A complex of an Al monovacancy and a Ge substitutional on Al in AlN (charge -1, spin 1/2, about Cs symmetry, nucleus: Al with 4 N at 1.87 to 1.93 Å, 1.87 Å from the atom with the most spin, mean of 2 alike) was studied in r2SCAN on HSE06 geometries (remark: the isotropic part lacks core polarization), where its ²⁷Al Fermi contact coupling A_iso equals -27.7 MHz and its ²⁷Al anisotropic hyperfine constant b (A∥ = a + 2b) equals 0.68 MHz.

Within DD-PBE0 on HSE06 geometries, Al on Hf's site next to Nb on Hf's site in monoclinic HfO2 in P21/c (charge +1, spin 1/2, about C1 symmetry, nucleus: Al with 6 O at 1.84 to 2.09 Å, part of the defect, 2.07 Å from the atom with the most spin) (remark: a lower, rearranged state exists; the isotropic part lacks core polarization) is found to have a ²⁷Al Fermi contact coupling A_iso of -16.4 MHz and a ²⁷Al anisotropic hyperfine constant b (A∥ = a + 2b) of 0.86 MHz.

A complex of a N substitutional on O and a Cl substitutional on O in corundum (Al₂O₃) (charge +1, spin 1/2, about C1 symmetry, nucleus: Al with 4 O at 1.75 to 2.13 Å, 1 N at 2.02 Å and 1 Cl at 2.15 Å, 2.02 Å from the atom with the most spin) was studied in PBEsol on HSE06 geometries (remark: the isotropic part lacks core polarization), where its ²⁷Al Fermi contact coupling A_iso equals 3.83 MHz and its ²⁷Al anisotropic hyperfine constant b (A∥ = a + 2b) equals 2.69 MHz.

A complex of a Ti substitutional on Hf and an Al substitutional on Zr in HfZrO₄ in Pc (polar orthorhombic phase, Hf and Zr in alternate (001) planes, charge -2, spin 1/2, about C1 symmetry, nucleus: Al with 6 O at 1.91 to 2.12 Å, part of the defect, 4.11 Å from the atom with the most spin) was studied in DD-PBE0 on HSE06 geometries (remark: the isotropic part lacks core polarization), where its ²⁷Al Fermi contact coupling A_iso equals 0.30 MHz and its ²⁷Al anisotropic hyperfine constant b (A∥ = a + 2b) equals 0.30 MHz.